AlCo<sub>3</sub>Pt<sub>2</sub> (#10) (with the lattice vectors of FeCo<sub>3</sub>Pt<sub>2</sub>) was studied in GGA-PBEsol, where its density of states within about 0.2 eV of the Fermi energy equals 1.260 states/eV per atom, its spin polarization near the Fermi level equals -47.98 % and its maximum spin magnetic moment on a single atom equals 1.263 μ_B.

LaP<sub>2</sub>O<sub>4</sub>I (#123) was studied in GGA-PBEsol, where its ΔE<sub>f</sub> equals -1.5 eV atom⁻¹.

NaAlPo2 (I4/mcm) was studied in GGA-PBEsol, where its electron effective mass m* equals 0.23 mₑ.

Within GGA-PBEsol, CaZnO<sub>2</sub> (#115) is found to have a static relative permittivity of 11.

TaNi5 (P-62m) was studied in HSE06, where its ΔE<sub>f</sub> equals -0.1 eV atom⁻¹.

SnSi7 (Amm2) was studied in GGA-PBEsol, where its minimum optical phonon frequency ω<sub>min</sub> at the Γ point (imaginary modes negative) equals 56.64 cm-1, its average lattice thermal conductivity at 300 K equals 37.23 W/mK and its lattice thermal conductivity (κ<sub>xx</sub> + κ<sub>yy</sub> + κ<sub>zz</sub>)/3 at 300 K with one isotope per element equals 40.52 W/mK.

Within PBEsol+D3(BJ), NaSbO2 (C2/c) is found to have a one-third of the trace of the high-frequency dielectric tensor of 4.455 and a directionally averaged long-wavelength refractive index of 2.111.

Within PBEsol+SOC, Ni<sub>8</sub>Sn (#139) is found to have a density of states within about 0.2 eV of the Fermi energy of 1.473 states/eV per atom, a maximum spin magnetic moment on a single atom of 0.356 μ_B and a largest absolute orbital contribution to an atom's magnetic moment of 0.028 μ_B.